Simulation summary

| crystal | functional | distance to the nearest V atom (at its lowest site) [Å] | height above the clean surface's outermost atom (at its lowest site) [Å] | Bader charge (at its lowest site) [e] | magnitude of its Hirshfeld spin moment (at its lowest site) [μB] |
|---|---|---|---|---|---|
| Cu adatom on V(110) | PBEsol | 2.43 | 1.88 | -0.42 | 0.00 |